First-principles data

rev-vdW-DF2//r2SCAN+rVV10 predicts that the etch step (*Ge)GeF3 + HF(g) + NH3(g) → *GeH + GeF4(g) + NH3(g) (HF breaking the last Ge-Ge back bond, with NH3 as the proton's relay; once the site has reacted with 2 HF) on hydrogen-terminated germanium (111) with one Ge-H bond per top-layer atom (cell area 1.25 nm²) (remark: r2SCAN+rVV10 missed its lab check on barriers; a higher saddle may lie on the way; a lower path may exist; may include the relief of strain in an etched pit; the saddle covers only a later part of the step; the saddle covers only part of the step) has a reverse barrier from the adsorbed products of 0.44 eV.